Task: estimate the r2SCAN ΔSCF on r2SCAN+rVV10 geometries result for a surface Br atom (bonded to In of the adsorbate; 3.0 Å above the adsorbate-free surface's top heavy atom) beside reacted InMe3 (split into C2H6BrIn (with Br from the slab, with no bond to the surface) and CH3 (on Si)) on Br-covered Si(100)-p(2×1) with all dimers doubly occupied (one Br per dimer Si) (adsorption density 0.85 nm⁻²) (remark: its lab check passed, but had no case like this; other products may be lower).
Answer: Br 3d5/2 binding energy (referenced to the vacuum level of the adsorbate-free surface, calibrated to one measured line) 73.37 eV

Q: What does r2SCAN ΔSCF on r2SCAN+rVV10 geometries give for a Br atom (bonded to H, and to 2 W of the surface) of intact adsorbed HBr on adsorbate-free W (110) facet (adsorption density 0.88 nm⁻²) (remark: its lab check passed, but had no case like this; at best metastable, as a reacted form is lower)?
A: The binding energy of the Br 3d5/2 photoemission line (zero at the Fermi level, calibrated using one measured line) is 71.02 eV.

Task: estimate the PBEsol ΔSCF on r2SCAN+rVV10 geometries result for a Br atom (bonded to Hf; accepting an H bond from N; one of 4 alike) of intact adsorbed HfBr4 on TiN(111) with NH adsorbed at 100% of the lattice positions that the next N atoms would occupy (adsorption density 1.08 nm⁻²) (remark: its lab check passed, but had no case like this; an idealized termination).
Answer: binding energy of the Br 3d5/2 photoemission line (zero at the Fermi level, calibrated using one measured line) 68.27 eV

Q: What does RPBE ΔSCF on r2SCAN+rVV10 geometries give for a Br atom (bonded to 3 Mo of the surface) of adsorbed atomic Br on adsorbate-free Mo (110) facet (adsorption density 0.89 nm⁻²)?
A: The binding energy of the Br 3d5/2 photoemission line (zero at the Fermi level, calibrated using one measured line) is 69.75 eV.